{"formula": "Pb2BiTaO6", "sg": "R-3", "xc": "RPBE", "remark": "doubtful: it includes the strain energy of another functional's geometry", "heat of formation [eV atom⁻¹]": -1.59}
{"formula": "tetragonal Sr₂GaSbO₆", "sg": "No. 123", "xc": "optB88-vdW", "heat of formation [eV atom⁻¹]": -2.47}
{"formula": "rhombohedral HAsO₃", "sg": "No. 148", "xc": "PBE+D3(BJ)", "heat of formation [eV atom⁻¹]": -0.78}
{"formula": "hexagonal TaV₂C₃", "sg": "No. 187", "xc": "DFT-PBE", "remark": "doubtful: it includes the strain energy of another functional's geometry", "heat of formation [eV atom⁻¹]": -0.36}
{"formula": "monoclinic CoPdGe₂", "sg": "No. 4", "xc": "PET-OMat-S (machine-learned potential)", "heat of formation [eV atom⁻¹]": -0.22}
{"formula": "orthorhombic HfPtSi₄", "sg": "No. 38", "xc": "DFT-PBEsol", "heat of formation [eV atom⁻¹]": -0.30}
{"formula": "monoclinic WRu₃O₈", "sg": "No. 12", "xc": "DFT-PBEsol", "heat of formation [eV atom⁻¹]": -1.41}
{"formula": "monoclinic ordered TiSi₀.₇₅Ge₀.₂₅", "sg": "No. 10", "xc": "PET-OMAD-S (machine-learned potential)", "heat of formation [eV atom⁻¹]": -0.60}
{"formula": "TiO2", "sg": "P3121", "xc": "DFT-PBE", "heat of formation [eV atom⁻¹]": -3.03, "experimental value": "TiO2 (phase not stated): formation enthalpy = -944.7 kJ/mol (298 K)"}
{"formula": "BaCaHf2O6", "sg": "P4/mmm", "xc": "DFT-PBEsol", "remark": "doubtful: it includes the strain energy of another functional's geometry", "heat of formation [eV atom⁻¹]": -3.32}
{"formula": "trigonal In₃PSb₂", "sg": "No. 156", "xc": "DFT-PBE", "heat of formation [eV atom⁻¹]": -0.12}
{"formula": "trigonal NiBr₂", "sg": "No. 164", "case": "C2/m before relaxation", "xc": "DFT (LDA)", "remark": "doubtful: it includes the strain energy of another functional's geometry", "heat of formation [eV atom⁻¹]": -0.58, "experimental value": "formation enthalpy = -212 kJ/mol (CdI2 type)"}
{"formula": "tetragonal AgInO₂", "sg": "No. 123", "xc": "DFT (r2SCAN)", "remark": "doubtful: it includes the strain energy of another functional's geometry", "heat of formation [eV atom⁻¹]": -0.68}
{"formula": "monoclinic ordered Zn₀.₂₅Hg₀.₇₅S", "sg": "No. 8", "xc": "PET-OMAD-S (machine-learned potential)", "heat of formation [eV atom⁻¹]": -0.33}
{"formula": "trigonal TiWN", "sg": "No. 156", "xc": "SevenNet-0 (machine-learned potential)", "heat of formation [eV atom⁻¹]": -0.92}
{"formula": "hexagonal MoW₂N₃", "sg": "No. 190", "xc": "vdW-DF", "remark": "doubtful: it includes the strain energy of another functional's geometry", "heat of formation [eV atom⁻¹]": -0.30}
{"formula": "monoclinic Cu₂PbO₂", "sg": "No. 15", "xc": "DFT-PBEsol", "heat of formation [eV atom⁻¹]": -0.70}
{"formula": "SbNbAs2Br2", "sg": "P-6m2", "xc": "PET-MAD-S 1.6 (machine-learned potential)", "remark": "doubtful: it includes the strain energy of another functional's geometry", "heat of formation [eV atom⁻¹]": -0.22}
{"formula": "VSe4", "sg": "C2/c", "xc": "r2SCAN+D3(BJ)", "heat of formation [eV atom⁻¹]": -0.46}
{"formula": "rhombohedral LuCrO₃", "sg": "No. 167", "xc": "DFT (r2SCAN)", "remark": "doubtful: it includes the strain energy of another functional's geometry", "heat of formation [eV atom⁻¹]": -3.19}
{"formula": "orthorhombic ordered V₅Ge₁.₅Si₁.₅", "sg": "No. 42", "xc": "DFT-PBE", "heat of formation [eV atom⁻¹]": -0.46}
{"formula": "trigonal Pt₆GeSi₂", "sg": "No. 157", "xc": "DFT-PBEsol", "heat of formation [eV atom⁻¹]": -0.56}
{"formula": "PbCd4Te5", "sg": "C2/m", "xc": "DFT-PBEsol", "heat of formation [eV atom⁻¹]": -0.29}
{"formula": "LuTaSe4", "sg": "P-4m2", "xc": "revPBE", "heat of formation [eV atom⁻¹]": -0.77}